compound  space group  method  remark  ΔH<sub>mix</sub> relative to Ba<sub>2</sub>CaHf<sub>3</sub>O<sub>9</sub> (Amm2) and Ba<sub>2</sub>CaZr<sub>3</sub>O<sub>9</sub> (Amm2) [meV per atom]
Ba<sub>2</sub>CaHf<sub>2</sub>ZrO<sub>9</sub>  Amm2  DFT (PBEsol)  doubtful: the cell and its end members may not have kept one structure  0.33